Task: estimate the r2SCAN result for tetragonal Ta$_2$Mn$_3$Al (P4/mmm) (biaxially strained by -1.2% in the (110) plane).
Answer: net magnetic moment 0.78 μB/atom

Task: estimate the rev-vdW-DF2 result for trigonal Mo$_2$TiSe$_6$ (P$\bar{3}$1m) (in the Zr$_2$TiSe$_6$ lattice).
Answer: net magnetic moment 0.00 μB/atom

Q: What does TPSS give for cubic SrBaHfVO$_6$ (F$\bar{4}$3m)?
A: The net magnetic moment is 0.10 μB/atom.

Task: estimate the PBEsol result for hexagonal Cu$_6$CoNi (P$\bar{6}$m2).
Answer: net magnetic moment 0.21 μB/atom

Task: estimate the PBEsol result for BaEr2NiO5 (Immm).
Answer: net magnetic moment 0.79 μB/atom

Q: What does LDA give for hexagonal Sc$_3$CoPb$_3$Ge$_2$ (P$\bar{6}$2m)?
A: The net magnetic moment is 0.00 μB/atom.

Q: What does r2SCAN+rVV10 give for Mn3NP (Cmcm) (spins ferromagnetic)?
A: The net magnetic moment is 1.63 μB/atom.

Q: What does vdW-DF-cx give for rhombohedral CoSnF$_6$ (R$\bar{3}$)?
A: The net magnetic moment is 0.38 μB/atom.

Q: What does r2SCAN give for rhombohedral FeIn$_2$SnO$_6$ (R$\bar{3}$) (FM ordering)?
A: The net magnetic moment is 0.42 μB/atom.

Q: What does mBEEF give for hexagonal HfNi$_7$ (P$\bar{6}$m2)?
A: The net magnetic moment is 0.34 μB/atom.

Task: estimate the MS-B86bl result for trigonal RhPt$_4$Ag$_3$ (P3m1).
Answer: net magnetic moment 0.11 μB/atom

Q: What does PBEsol give for tetragonal CaCu$_2$VS$_4$ (I$\bar{4}$2m) (under 3 GPa)?
A: The net magnetic moment is 0.12 μB/atom.